Calculations on rhombohedral Zr4MoC5 (space group R-3m, No. 166) (uniaxial strain ∥ [0001]: +1.6%) with DFT-PBEsol yield a density of states N(E) averaged over approximately EF ± 0.2 eV of 0.242 states/eV per atom, an E_strain of 3.549 meV per atom and a tension-positive uniaxial stress of 6.134 GPa.

Calculations on orthorhombic AlInZr2N4 (space group Cmmm, No. 65) with WC yield a density of states N(E) averaged over approximately EF ± 0.2 eV of 0.263 states/eV per atom.

With DFT-PBE, we obtain for orthorhombic Pd2Au (space group Cmcm, No. 63) a density of states N(E) averaged over approximately EF ± 0.2 eV of 1.227 states/eV per atom.

Calculations on tetragonal LaAuCoGe2 (space group I-4m2, No. 119) with DFT-PBEsol yield a density of states N(E) averaged over approximately EF ± 0.2 eV of 0.611 states/eV per atom, a spin polarisation near the Fermi level of -40.40 % and a largest single-site spin moment (m_max) of 1.246 μB.

Calculations on PtSi (space group F-43m) (at 12 GPa) with DFT (LDA) yield a density of states N(E) averaged over approximately EF ± 0.2 eV of 0.377 states/eV per atom, a mean Fermi velocity ⟨vF⟩ of 9.914 10⁵ m/s and an enthalpy relative to the Pnma phase of 731.8 meV per atom.

With DFT-PBE, we obtain for GaH2F (space group P4/mmm) a density of states N(E) averaged over approximately EF ± 0.2 eV of 0.062 states/eV per atom, a G_Hill of 41.15 GPa, a polycrystalline Young's modulus (Hill) of 102.2 GPa, a single-crystal elastic constant C11 of 139.6 GPa, a single-crystal elastic constant C12 of 14.22 GPa and a single-crystal elastic constant C13 of 10.07 GPa.

Calculations on AgPt3Au2 (space group C2) with optB88-vdW yield a density of states N(E) averaged over approximately EF ± 0.2 eV of 0.683 states/eV per atom.

With DFT-PBE, we obtain for rutile WO2 (space group P42/mnm) a density of states N(E) averaged over approximately EF ± 0.2 eV of 0.296 states/eV per atom.

Calculations on cubic strontium cobaltate (space group Pm-3m, No. 221) (same cell size and shape as SrSnO3) with DFT-PBE yield a density of states N(E) averaged over approximately EF ± 0.2 eV of 0.841 states/eV per atom, a spin polarisation near the Fermi level of -68.53 % and a largest single-site spin moment (m_max) of 2.345 μB. When unstrained SrCoO3 (cubic perovskite, Pm-3m) is measured, the ordered moment is 2.1 μB (polycrystal, for Co, electrochemical synthesis).

With DFT-PBEsol, we obtain for trigonal MgCdCu2O4 (space group P3m1, No. 156) a density of states N(E) averaged over approximately EF ± 0.2 eV of 0.487 states/eV per atom, a spin polarisation near the Fermi level of 38.04 % and a largest single-site spin moment (m_max) of 0.233 μB.

With DFT (LDA), we obtain for A15 trivanadium silicide a density of states N(E) averaged over approximately EF ± 0.2 eV of 1.548 states/eV per atom.

With DFT-PBE, we obtain for orthorhombic PtIrAlAs (space group Pmn2_1, No. 31) (same cell size and shape as PtNiAlAs) a density of states N(E) averaged over approximately EF ± 0.2 eV of 0.264 states/eV per atom.

Calculations on orthorhombic Cd4SSeTe2 (space group Pmm2, No. 25) with DFT (LDA) (remark: doubtful) yield a density of states N(E) averaged over approximately EF ± 0.2 eV of 0.251 states/eV per atom.

Calculations on rhombohedral ReSSe (space group R3m, No. 160) with PBE+D3(BJ) yield a density of states N(E) averaged over approximately EF ± 0.2 eV of 0.680 states/eV per atom and a mean Fermi velocity ⟨vF⟩ of 3.578 10⁵ m/s.

Calculations on trigonal Hf2NbO6 (space group P-3m1, No. 164) with DFT (LDA) yield a density of states N(E) averaged over approximately EF ± 0.2 eV of 0.684 states/eV per atom.

With DFT (LDA), we obtain for orthorhombic AuMn2VO4 (space group Pmmm, No. 47) a density of states N(E) averaged over approximately EF ± 0.2 eV of 0.538 states/eV per atom, a spin polarisation near the Fermi level of 33.53 % and a largest single-site spin moment (m_max) of 4.153 μB.

With DFT (r2SCAN), we obtain for monoclinic ScNbS4 (space group P2/m, No. 10) ((100) biaxial strain, ε = +2.25%) a density of states N(E) averaged over approximately EF ± 0.2 eV of 0.080 states/eV per atom.

Calculations on TiSi (space group Cmmm) (+4.5% biaxial strain in the (010) plane, other dimensions held) with DFT-PBEsol yield a density of states N(E) averaged over approximately EF ± 0.2 eV of 0.569 states/eV per atom, an E_strain of 53.65 meV per atom and an average of the two in-plane principal stresses (tension taken as positive) of 12.79 GPa.

Calculations on BN (space group P-6m2) with rev-vdW-DF2 yield a density of states N(E) averaged over approximately EF ± 0.2 eV of 0.218 states/eV per atom, a mean Fermi velocity ⟨vF⟩ of 8.618 10⁵ m/s and a ΔE relative to P63/mmc of 2533 meV per atom.

With DFT (r2SCAN), we obtain for monoclinic Pt3TeSSe4 (space group Cm, No. 8) (external pressure of 1 GPa) a density of states N(E) averaged over approximately EF ± 0.2 eV of 0.156 states/eV per atom.

With AM05, we obtain for delta-tungsten mononitride (space group P-6m2, No. 187) a density of states N(E) averaged over approximately EF ± 0.2 eV of 0.524 states/eV per atom and a mean Fermi velocity ⟨vF⟩ of 6.984 10⁵ m/s.

Calculations on NiAs-type titanium monosulphide (uniaxial strain ∥ [11-20]: +1.5%) with LAK yield a density of states N(E) averaged over approximately EF ± 0.2 eV of 0.630 states/eV per atom, an E_strain of 1.181 meV per atom and a tension-positive uniaxial stress of 1.971 GPa.

Calculations on cubic ordered Hf0.25Zr0.75C (space group Pm-3m, No. 221) (uniaxial strain ∥ [111]: -1%) with WC yield a density of states N(E) averaged over approximately EF ± 0.2 eV of 0.134 states/eV per atom.

With optB88-vdW, we obtain for hexagonal CaCuP (space group P6_3/mmc, No. 194) ((0001) biaxial strain, ε = +1%) a density of states N(E) averaged over approximately EF ± 0.2 eV of 0.116 states/eV per atom.